We ran r2SCAN on Cr2MnRu [Pmmm] and found that its volume-normalised absorption cross-section of a small spherical particle in water over 400–700 nm is 9.9 μm²/μm³ and its volume-normalised absorption cross-section of a small spherical particle in water over 700–1350 nm is 4.6 μm²/μm³.
When Mn8N [I4/mmm] is calculated with r2SCAN, the volume-normalised absorption cross-section of a small spherical particle in water over 400–700 nm is 17 μm²/μm³ and the volume-normalised absorption cross-section of a small spherical particle in water over 700–1350 nm is 8.6 μm²/μm³.
When TiTaCo [Fmmm] is calculated with r2SCAN, the volume-normalised absorption cross-section of a small spherical particle in water over 400–700 nm is 12 μm²/μm³ and the volume-normalised absorption cross-section of a small spherical particle in water over 700–1350 nm is 3.9 μm²/μm³.
We ran r2SCAN on Sc3P [Pnma] and found that its volume-normalised absorption cross-section of a small spherical particle in water over 400–700 nm is 23 μm²/μm³ and its volume-normalised absorption cross-section of a small spherical particle in water over 700–1350 nm is 6.4 μm²/μm³.
We ran r2SCAN on Mg5Au3 [P63/mcm] and found that its volume-normalised absorption cross-section of a small spherical particle in water over 400–700 nm is 13 μm²/μm³ and its volume-normalised absorption cross-section of a small spherical particle in water over 700–1350 nm is 1.9 μm²/μm³.
When Ni2B [Fm-3m] is calculated with r2SCAN, the volume-normalised absorption cross-section of a small spherical particle in water over 400–700 nm is 18 μm²/μm³ and the volume-normalised absorption cross-section of a small spherical particle in water over 700–1350 nm is 5.2 μm²/μm³.
We ran r2SCAN on ScPt4Zn3 [I4/mmm] and found that its volume-normalised absorption cross-section of a small spherical particle in water over 400–700 nm is 13 μm²/μm³ and its volume-normalised absorption cross-section of a small spherical particle in water over 700–1350 nm is 4.0 μm²/μm³.
We ran r2SCAN on Ti2ZnC [R-3m] and found that its volume-normalised absorption cross-section of a small spherical particle in water over 400–700 nm is 14 μm²/μm³ and its volume-normalised absorption cross-section of a small spherical particle in water over 700–1350 nm is 5.5 μm²/μm³.